{"formula": "SnVO4", "sg": "I4_1md, #109", "case": "(110) surface, 4.6 Å thick film", "xc": "LDA", "calculated band gap [eV]": 0.00}
{"formula": "MnCo4Al5", "sg": "P4/mmm", "case": "(110) surface, 6.0 Å film", "xc": "HISS", "density of states within about 0.2 eV of the Fermi level [states/eV per atom]": 0.270, "spin polarisation near the Fermi level [%]": 8.26, "largest spin moment on one atom [μB]": 4.028}
{"formula": "Cu2Li2TeO6", "sg": "C2/m, #12", "case": "neutral Cu vacancy, supercell size: 33 atoms", "xc": "PBEsol", "calculated widest gap near the Fermi level [eV]": 0.918, "calculated gap between filled and empty levels [eV]": 0.000}
{"formula": "ordered RuGe0.25Si0.75", "sg": "P4/mmm, #123", "case": "Ga dopant on a Ge site, 1 of 4 replaced", "xc": "r2SCAN+SOC", "remark": "doubtful", "substitution energy [eV]": -0.62}